Computed values

BEEF-vdW run on Pu4S3OF4 (#121) (remark: doubtful: it includes the strain energy of another functional's geometry) finished: mixing energy relative to PuOF and PuSF in the P4/nmm structure = 63.74 meV atom⁻¹